Computed values

crystal & case & functional & shortest Ni–Mo interatomic distance involving the solute [Å] & net atomic charge of the Ni solute (Bader) [e] & Voronoi volume of the Ni solute [Å³] \\
\hline
Ni at the Σ7 [-111] symmetric tilt boundary with a (321) boundary plane in bcc Mo & most favorable segregation site, 1 solute per 0.93 nm² & DFT (r2SCAN) & 2.46 & -0.65 & 14.5 \\